[spin-polarised G0W0@r2SCAN] Li2CuO2 (Immm), start: r²SCAN: energy of the lowest unoccupied d state above the CBM (G0W0 from r2SCAN) = 0.00 eV
[spin-polarised G0W0@r2SCAN] PdTiO3 (R-3), start: r²SCAN: energy of the lowest unoccupied d state above the CBM (G0W0 from r2SCAN) = 0.00 eV